Simulation summary

Formula, Case, Method, Remark, Harmonic frequency [1/cm]
siloxane-terminated α-quartz SiO2(0001), "gain peak (mostly the antisymmetric Si-O stretch of O bonded to two Si) in the infrared difference spectrum (after less before, reacting groups only, field normal to the surface, 20 cm-1 line width) of the step SiMe3(NMe2) → SiMe3* + NMe2*, 1.4 nm² cell", r2SCAN+rVV10, such values missed their lab check in r2SCAN+rVV10; the product may have lower forms, 1093